DFT results

formula & symmetry & case & theory & calculated band gap [eV] & experiment \\
\hline
orthorhombic ZnGeN2 & - & - & vdW-DF2 & 1.2 & band gap = 3.4 eV (vapor-liquid-solid grown, photoluminescence) \\
inverse spinel TiFe2O4 & #74 & - & B3LYP & 1.6 & TiFe2O4 (Fd-3m): band gap = 2.12 eV \\
CaMg2Bi2 & P-3m1 & - & r2SCANh & 1.5 & - \\
triclinic WCuO4 & #2 & geometry optimized with r2SCAN & r2SCAN0 & 4.9 & band gap = 2.25 eV \\
orthorhombic rubidium copper vanadium sulfide (Rb2CuVS4) & #70 & r2SCAN+rVV10 optimized structure & DD-r2SCANH with spin-orbit coupling & 3.0 & - \\
cubic SnMg2 & - & - & r2SCAN0 & 1.0 & band gap = 0.33 eV (antifluorite, 0 K) \\
sillenite-type Bi12SiO20 & - & geometry optimized with r2SCAN & HSE06 with spin-orbit coupling & 3.2 & band gap = 3.25 eV (sillenite, single crystal) \\
tetragonal CuLaOTe & #129 & geometry optimized with r2SCAN & LC-ωPBE & 6.5 & band gap = 2.3 eV (ZrCuSiAs type, direct) \\
LiH & Fm-3m & - & optB86b-vdW & 3.1 & - \\
phenakite-type BeLi2F4 & - & - & BLYP & 7.7 & - \\
epsilon-TeI4 & - & - & optB86b-vdW & 1.4 & - \\
Tl3VS4 & I-43m & on the r2SCAN+rVV10 structure & G0W0 from r2SCAN & 2.9 & band gap = 1.76 eV (cubic, photoconductivity) \\